When tetragonal LiGaGeS$_4$ (I$\bar{4}$, no. 82) is calculated with r2SCAN+rVV10, the calculated band gap is 3.15 eV.
When orthorhombic lithium zinc germanate (Li$_2$ZnGeO$_4$) (Pmn2$_1$, no. 31) is calculated with r2SCAN+rVV10, the cell volume per atom is 10.6 Å³ per atom.
We ran r2SCAN+rVV10 on Ti₃TlN (titanium thallium nitride) (Pm3̄m, #221) and found that its net magnetization is 0.00 μB per atom.
When rhombohedral Ba$_2$BiSbO$_6$ (R$\bar{3}$, no. 148) is calculated with HSE06 hybrid DFT, the calculated minimum direct energy gap is 4.03 eV, the calculated density is 7.46 g/cc and the energy relative to competing phases is -21 meV/atom.